DFT results

At the r2SCAN+rVV10 level, single Re atom on free-standing graphene with a C monovacancy (relaxed adsorption geometry) shows a Bader charge of Re of 1.00 e, a Hirshfeld moment of Re of 0.77 μB, a net spin moment of 1 μB and a shortest Re-C distance of 1.89 Å.
At the r2SCAN level, Re on Rh's site at the coherent twin boundary on (111) in Rh [Fm-3m] shows a Bader charge of Re (on the site nearest the fault plane) of 0.64 e, a distance from Re to its nearest atom (on the site nearest the fault plane) of 2.655 Å, a Bader charge of Re (far from the fault) of 0.65 e, a distance from Re to its nearest atom (far from the fault) of 2.663 Å and a relaxation volume (far from the fault) of 0.7 Å³.